Simulation summary

DFT-PBE predicts that low cristobalite (silica) has a relative total energy (P1 phase taken as zero) of -35.61 meV per atom.